Simulation summary

Q: What does r2SCAN give for PbMg₃SeTe₃ (Pmm2)?
A: The orientationally averaged effective hole mass (harmonic average) is 0.742 mₑ.

Q: What does AK13 give for MgPbSn₂Te₄ (P2/m) (remark: doubtful)?
A: The orientationally averaged effective hole mass (harmonic average) is 0.079 mₑ.

Q: What does LDA give for ScAgS2 (C2)?
A: The orientationally averaged effective hole mass (harmonic average) is 0.599 mₑ.

Q: What does r2SCAN give for Sr₂AuN (R3̄m) (remark: doubtful: two programs disagree under PBEsol)?
A: The orientationally averaged effective hole mass (harmonic average) is 1.677 mₑ.

Task: estimate the SCAN+rVV10 result for Li₂ScGaTe₄ (I4̄) (remark: doubtful).
Answer: orientationally averaged effective hole mass (harmonic average) 1.039 mₑ

Q: What does PBEsol give for Ba₄CaS₅ (I4/mmm)?
A: The orientationally averaged effective hole mass (harmonic average) is 0.592 mₑ, the G_VRH is 27.05 GPa, the Young's modulus (Voigt–Reuss–Hill average) is 68.24 GPa, the c11 is 81.48 GPa and the c12 is 43.33 GPa.

Task: estimate the TASK result for Sn₄S₃Te (C2/m) (remark: doubtful: the gap is so narrow that the bands may be inverted).
Answer: orientationally averaged effective hole mass (harmonic average) 0.069 mₑ

Q: What does rVV10 give for CdSbBr (P21/m)?
A: The orientationally averaged effective hole mass (harmonic average) is 0.537 mₑ, the G_VRH is 9.13 GPa, the Young's modulus (Voigt–Reuss–Hill average) is 24.28 GPa and the VRH Poisson's ratio is 0.330.